rock-salt AgBr in Fm-3m; LAK; speed of sound for longitudinal waves: 3.06 km/s; transverse acoustic velocity: 1.31 km/s; Debye temp.: 148 K [measured: longitudinal speed of sound = 3.06 km/s (low temperature, LA phonon velocity near zone centre), Debye temperature = 144 K]
body-centered cubic Ta; vdW-DF3-opt2; speed of sound for longitudinal waves: 4.16 km/s; transverse acoustic velocity: 1.95 km/s; Debye temp.: 250 K [measured: longitudinal speed of sound = 4100 m/s (bcc), transverse speed of sound = 2036 m/s (293 K), Debye temperature = 250 K (calorimetric, low-temperature limit)]
MgAl<sub>2</sub>O<sub>4</sub> spinel in No. 227; BEEF-vdW; speed of sound for longitudinal waves: 9.51 km/s; transverse acoustic velocity: 5.36 km/s; Debye temp.: 816 K [measured: longitudinal speed of sound = 9.93 km/s (spinel, isotropic polycrystalline average), transverse speed of sound = 5.66 km/s (spinel), Debye temperature = 879 K (spinel, 298 K, from elastic constants, from room-temperature elastic data)]
matlockite-type BaClF in P4/nmm; vdW-DF2; speed of sound for longitudinal waves: 4.00 km/s; transverse acoustic velocity: 2.11 km/s; Debye temp.: 240 K